DFT results

N diffusion along the coincidence interface of Rh(111) with bcc Ta(110), near-coincidence match 6:5, rotated through 19.5°, Ta layer strained in plane by -0.4% and -2.4% | DFT-r2SCAN (remark: this method missed its lab check; an idealized interface; the defect probably lies lower away from the interface; a lower state lies just beyond the searched zone) | energy of interstitial N above the most favourable N configuration there: 0.00 eV
N diffusion along the Ir(111)/O-terminated α-quartz SiO₂(0001) coincidence interface, 13:4 supercell match, relative rotation 13.9°, with the strain (-0.4% and -0.4%) applied to SiO₂ | DFT-PBEsol (remark: the same calculation in r2SCAN missed its lab check; an idealized interface; some host atoms leave their sites in the lowest form) | energy of interstitial N above the most favourable N configuration there: 0.00 eV